When Sb replacing Sn neighboring a vacant Sn site (Sb_Sn–Va_Sn) in rutile stannic oxide (charge -2, spin 1/2, about C1 symmetry, nucleus: Sn with 6 O at 1.93 to 2.12 Å, 2.09 Å from the atom with the most spin) is calculated with DD-PBE0 on HSE06 geometries (remark: not fully relaxed; the isotropic part lacks core polarization), the isotropic ¹¹⁹Sn hyperfine coupling a is 155 MHz and the axial ¹¹⁹Sn hyperfine coupling b (A∥ = a + 2b) is 6.15 MHz.